Computed values

When an O atom (neighbours Ga at 1.93 Å (which has 4 O), Zn at 1.95 Å (5 O), Ga at 1.97 Å (5 O)) in amorphous InGaZnO4 (a-InGaZnO4) (defect-free, quenched sample 4, 1 eV broadening, energy scale calibrated to ZnO's measured peak) is calculated with LAK with a full core hole on r2SCAN geometries (remark: such values missed their lab check; a learned potential made the glass), the E_onset (O K-edge, σ = 0.25 Mb) is 531.82 eV, the E_centroid (O K-edge XAS, 528–548 eV) is 538.77 eV, the location of the 1st of 4 maxima in the O K-edge absorption cross-section is 534.3 eV, the position of the 2nd of 4 oxygen K-edge absorption peaks is 538.6 eV, the O K-edge absorption peak energy (3rd of 4 peaks) is 541.6 eV and the O K-edge NEXAFS peak position (4th of 4) is 545.5 eV.